Calculated properties

Compound  Space group  Case  Method  Remark  Result  measured
Sc5As4S  I4/m  -  DFT-PBEsol  -  electronic density of states near the Fermi level (within about 0.2 eV) 0.210 states/eV per atom; G_VRH 62.75 GPa; modulus of elasticity (Hill average) 154.5 GPa; elastic stiffness constant C11 206.8 GPa; elastic stiffness constant C12 50.10 GPa; elastic stiffness constant C13 30.45 GPa  -
CdZnSe2  Pmn21  (100) surface, 8.2 Å film  SCAN  doubtful: it includes the strain energy of another functional's geometry  surface energy γ 0.31 J/m2  -
HfTaS2Se2  Cm  sheet, 2 layers  r2SCAN+D3(BJ)  doubtful  work function φ 4.96 eV  -
Hf3Ti4C7  R-3m  -  BEEF-vdW  doubtful: it includes the strain energy of another functional's geometry  ΔE_f -0.89 eV/atom  -
B2S2O9  -  2D sheet  HSE12s  -  theoretical maximum gap around the Fermi energy 9.553 eV; theoretical energy separation between the highest filled and lowest empty states 9.553 eV  -
Ca4AgCuN2  Amm2  (110) surface, 7.1 Å film  DFT-HSE06  doubtful: it includes the strain energy of another functional's geometry  surface energy γ 1.20 J/m2  -
Ta2VO6  P42/mnm  Bi_{Ta}, substitution level 1/8  BEEF-vdW  not the ground state; doubtful: it includes the strain energy of another functional's geometry  substitution energy E_sub 4.38 eV  -
TaV2Ru  F-43m  v_{V}[0] (next to 4 Ta and 4 V), 32 atoms per supercell  DFT-r2SCAN  -  average displacement of first-nearest-neighbor atoms away from the defect site -0.049 Å; maximum displacement of a host atom from its unrelaxed position 0.110 Å  -
MgCu5  C2/m  (100) surface, 7.8 Å film  DFT-PBEsol  -  theoretical bandgap energy 0.00 eV  -
RhPtAg  P4/nmm  Ni_{Pt}, 12.5% Ni doping  DFT-r2SCAN  -  electronic density of states near the Fermi level (within about 0.4 eV) 0.921 states/eV per atom  -
Ti2Co2Cu  P4/mbm  -  HSEsol  -  atomic volume 12.6 Å^3/atom  -
chalcopyrite copper aluminum selenide  -  -  PBEsol+SOC  -  theoretical maximum gap around the Fermi energy 0.897 eV; theoretical energy separation between the highest filled and lowest empty states 0.897 eV  band gap 2.7 eV (chalcopyrite, 298 K)
Pd2AuSn4  R-3m  neutral Au-on-Pd antisite, 28-atom cell  DFT-PBEsol  -  electronic density of states near the Fermi level (within about 0.4 eV) 0.354 states/eV per atom  -
CuSiAsS  R3m  (11-20) slab, 3.8-Å-thick slab  DFT-r2SCAN  -  surface energy γ 0.52 J/m2  -
KTiF2Cl2  P4/mmm  Sr substituting for K, 1 in 4  DFT-r2SCAN  -  unit cell dimension a 3.931 Å; c lattice constant 8.239 Å; ⟨d_NN⟩ (dopant site, 8-fold coordination) 3.082 Å; atomic volume change ΔΩ/Ω_0 0.788 %  -
SrTaIr2Al  I-4m2  -  DFT-r2SCAN  -  electronic density of states near the Fermi level (within about 0.4 eV) 0.688 states/eV per atom  -
NbW3Mo6  P21/m  (010) slab, 8.9-Å-thick slab  DFT-PBEsol  -  theoretical bandgap energy 0.00 eV  -
Ti5Ni7  P-3m1  (10-10) slab, 8.2-Å-thick slab  DFT-r2SCAN  -  electronic density of states near the Fermi level (within about 0.2 eV) 1.171 states/eV per atom  -
BaMnP2Se8  P-3  (10-10) slab, 5.3-Å-thick slab  r2SCAN+rVV10  -  maximum site-projected spin moment 3.923 μB  -
Y3Ni2Si2  Immm  (100) slab, 4.0-Å-thick slab  r2SCAN+rVV10  -  electronic density of states near the Fermi level (within about 0.2 eV) 0.996 states/eV per atom  -
GdAl2Si2  P-3m1  -  DFT-HSE06  -  electronic density of states near the Fermi level (within about 0.2 eV) 0.276 states/eV per atom; spin polarisation near the Fermi level 18.81 %; maximum site-projected spin moment 7.131 μB  -
HfSc3Zn2Al6  R3m  -  DFT-HSE06  doubtful: it includes the strain energy of another functional's geometry  ΔE_f -0.48 eV/atom  -
InAlAs2  Amm2  Sb substituting for As (next to 1 As), 1 in 18  HSEsol  -  electronic density of states near the Fermi level (within about 0.4 eV) 0.280 states/eV per atom  -
Pd2PtGe2  Cmc21  (100) slab, 7.6-Å-thick slab  PET-MAD-S 1.6 (machine-learned potential)  -  surface energy γ 1.29 J/m2  -